The (100) surface of Al5P4As in I-4 (13.1 Å film) was studied in PBE+D3(BJ) (remark: doubtful: it includes the strain energy of another functional's geometry), where its γ_surf equals 1.72 J m-2.

Within DFT (PBE), the (110) face of TiNbRu2 in P4/mmm (film thickness 6.5 Å) (remark: doubtful: it includes the strain energy of another functional's geometry) is found to have a γ_surf of 2.25 J m-2.

Within DFT (PBE), the (110) surface of PbGe in F-43m (11.4 Å film) is found to have a γ_surf of 0.51 J m-2.

Within DFT (PBEsol), the (10-11) face of CaZn2As2 in P-3m1 (film thickness 9.7 Å) (remark: doubtful: it includes the strain energy of another functional's geometry) is found to have a γ_surf of 0.81 J m-2.